{"formula": "amorphous multicomponent oxide with In, Ga and Zn cations in a mole ratio of 4:2:3", "case": "O atom (neighbours Zn at 2.00 Å (which has 4 O), Zn at 2.04 Å (4 O), Zn at 2.05 Å (4 O), In at 2.11 Å (4 O)), defect-free, quenched sample 4, 1 eV broadening, energy scale calibrated to ZnO's measured peak", "xc": "LAK with a full core hole on r²SCAN geometries", "remark": "such values missed their lab check; a learned potential made the glass", "onset of the O K-edge absorption (where the cross-section reaches 0.25 Mb) [eV]": 531.45, "centroid of the O K-edge absorption (over 528 to 548 eV) [eV]": 538.18, "peak energy of the O K-edge absorption (1st of 3 peaks) [eV]": 532.6, "peak energy of the O K-edge absorption (2nd of 3 peaks) [eV]": 537.7, "peak energy of the O K-edge absorption (3rd of 3 peaks) [eV]": 542.1}